DFT results

crystal, space group, system, theory, remark, "direct non-radiative multiphonon capture cross-section for holes at room temperature, defect initially in charge state -3 [cm²]"
diamond-cubic Ge, Fd-3m, "B on Ge's site next to N on Ge's site, net spin 2 μB at charge -2 and 1 μB at charge -3", HISS + one-dimensional multiphonon theory with HSE06 coupling, "one charge is never the lowest (negative U); the spin is unsure; it has rearranged away from the named sites; the pair isn't bound at some charges; from an extrapolated curve; other routes probably dominate; depends on where the coupling is taken; such values missed their lab check badly, and real capture can be far faster", 8.7e-21